DFT results

harmonic transition-state theory on r2SCAN+rVV10//rev-vdW-DF2 predicts that the dissociation of adsorbed N2O into N2* and O* on Ru(0001) bearing 1.3 hexafluoroacetylacetonate per nm² (1.59 nm² cell, hfac: hexafluoroacetylacetonate) (remark: the same calculation in rev-vdW-DF2 missed its lab check on clean surfaces' barriers) has a log₁₀ of the forward rate constant k_f (s⁻¹) at 200 °C of 11.2, a log₁₀ of the forward rate constant k_f (s⁻¹) at 300 °C of 11.4, a log₁₀ of the forward rate constant k_f (s⁻¹) at 400 °C of 11.6, a base-10 logarithm of the per-site reverse rate constant in s⁻¹ at 300 °C and unit coverages of -16.9 and a log10 of the reactive sticking probability at 300 °C, assuming no blocking by the layer of 0.0.

LAK on r2SCAN geometries predicts that an O atom (bonded to 4 In; 2.65 Å from the defect) at interstitial H (charge -1; as H on metal; nearest metals In at 1.9 Å, In at 2.0 Å, In at 2.8 Å, In at 3.0 Å and In at 3.3 Å) in a-In2O3 (remark: such values missed their lab check; a learned potential made the glass; usually not the lowest form at this charge) has a C_Q (e²qQ/h) of ¹⁷O of 2.37 MHz.